Calculated properties

Calculations on a neutral Sn vacancy defect (next to 6 Se) in PbSnSSe (space group R3m) (32 atoms per supercell) with HSE06 yield a calculated energy gap between occupied and unoccupied states of 0.000 eV.
With r²SCAN+D4, we obtain for Li substituting for Cu (site 1 of 2) in BaCu₃O₄ (space group Cmmm) (8.33% Li doping) a calculated energy gap between occupied and unoccupied states of 0.000 eV.
Calculations on a neutral Cd vacancy defect (site 1 of 2) in CdSnO₂ (space group Pmm2) (24 atoms per supercell) with r²SCAN+D3(BJ) (remark: doubtful: a label or description may not fit the structure that was computed) yield a calculated energy gap between occupied and unoccupied states of 0.000 eV.
Calculations on a neutral W vacancy defect in calcium wolframate (space group C2/c) (24 atoms per supercell) with GW (G0W0@r²SCAN) yield a calculated energy gap between occupied and unoccupied states of 3.369 eV.
Calculations on Sb substituting for Sn in Al₂SnWO₈ (space group Cm) (1 of 4 replaced) with DD-RSH-CAM yield a calculated energy gap between occupied and unoccupied states of 2.806 eV, a total spin magnetic moment of the cell of 1 Bohr magnetons and a maximum local spin moment of 0.456 Bohr magnetons.
Calculations on Zn substituting for Al (site 6 of 7) in GaAl₇P₃As₅ (space group Pm) (1 of 14 replaced) with HSE06 yield a calculated energy gap between occupied and unoccupied states of 0.000 eV.
With MS-B86bl, we obtain for K substituting for Ti in TiO2-II (space group Pbcn) (1 in 8) a calculated energy gap between occupied and unoccupied states of 1.073 eV.
Calculations on a neutral As vacancy defect (site 1 of 4) in InGa₆As₄Sb₃ (space group P1) (28 atoms per supercell) with optB88-vdW yield a calculated energy gap between occupied and unoccupied states of 0.000 eV.
With r²SCAN, we obtain for HfAuN (space group R-3m) a calculated energy gap between occupied and unoccupied states of 0.000 eV.
With HSE06, we obtain for InGa₃As₃Sb (space group Pm) a calculated energy gap between occupied and unoccupied states of 0.173 eV.
Calculations on Cr substituting for Pd in PdPbF6 (space group R-3m) (1 in 4) with r²SCAN50 yield a calculated energy gap between occupied and unoccupied states of 4.876 eV, a total spin magnetic moment of the cell of 2 Bohr magnetons and a maximum local spin moment of 2.050 Bohr magnetons.
Calculations on In₄Ga₃As₆Sb (space group Cm) with HSE06 yield a calculated energy gap between occupied and unoccupied states of 0.071 eV.
Calculations on C substituting for N (site 2 of 4) in In2NP (space group P3m1) (1 in 12) with vdW-DF-C09 yield a calculated energy gap between occupied and unoccupied states of 0.000 eV.
Calculations on As substituting for Sb in LaAuSb (space group P6₃/mmc) (1 of 12 replaced) with r²SCAN yield a calculated energy gap between occupied and unoccupied states of 0.000 eV.
Calculations on ZrTiSi2Se2 (space group P4mm) with HSE06 yield a calculated energy gap between occupied and unoccupied states of 0.067 eV.
With MS-B86bl, we obtain for Bi substituting for Se (next to 2 Mo and 1 Zr) in a sheet of ZrMoSe₄ (1 of 24 replaced) (remark: doubtful: a missing or small moment may come from starting with too little spin, or none) a calculated energy gap between occupied and unoccupied states of 0.000 eV.
Calculations on Cd substituting for Ga in GaAl₄P₂As₃ (space group R3m) (1 of 4 replaced) with HSE06 yield a calculated energy gap between occupied and unoccupied states of 0.000 eV.
With SCAN+rVV10, we obtain for S substituting for Sb in Ga₄GeSb₂Se (space group I-42m) (1 of 10 replaced) a calculated energy gap between occupied and unoccupied states of 0.000 eV.
With HSE06, we obtain for Rh substituting for Cu in hexagonal beta-CuCNS (5.56% Rh doping) a calculated energy gap between occupied and unoccupied states of 1.971 eV, a total spin magnetic moment of the cell of 2 Bohr magnetons and a maximum local spin moment of 1.292 Bohr magnetons.
With DD-r²SCANH, we obtain for neutral interstitial H in SrMnTeO₆ (space group P312) (27 atoms per supercell) a calculated energy gap between occupied and unoccupied states of 2.009 eV, a total spin magnetic moment of the cell of 8 Bohr magnetons and a maximum local spin moment of 2.780 Bohr magnetons.
With PBEsol, we obtain for ordered Ta₀.₅Nb₀.₅P (space group C2) a calculated energy gap between occupied and unoccupied states of 0.000 eV.
With HSE06, we obtain for neutral Sb on the In site (site 1 of 4) in In₄Ga₂AsSb₅ (space group P3m1) (36 atoms per supercell) a calculated energy gap between occupied and unoccupied states of 0.000 eV.
Calculations on Cr substituting for Te (3-fold site) in beta-arsenic(III) telluride (space group R-3m) (1 of 21 replaced) with PBEsol (remark: doubtful: the moment doesn't fit the electron count, so bands are partly filled on this k-mesh) yield a calculated energy gap between occupied and unoccupied states of 0.000 eV.
Calculations on In4Ga4As3Sb5 (space group Cm) with PBEsol yield a calculated energy gap between occupied and unoccupied states of 0.000 eV.